Computed values

Ni2Zr2Sc (P4/mbm), (100) face, t_film = 14.5 Å
functional: HSE12s
theoretical band gap: 0.0 eV

Sn3ZrS7Se (Pm)
functional: r2SCAN+D3(BJ)
remark: doubtful
hole mass (harmonic mean over directions): 0.496 m_e

Ga3NiPt4La2 (C222), Pb incorporated on the Ga sublattice (5-fold site), 1 out of 9
functional: OFR2
remark: doubtful: it includes the strain energy of another functional's geometry
substitution energy: 1.4 eV

ZnCd2MgTe4 (Cm)
functional: HSE06
remark: doubtful: it includes the strain energy of another functional's geometry
energy of mixing from Cd3ZnTe4 and Mg3ZnTe4 in the Cm structure: 0.061 meV/atom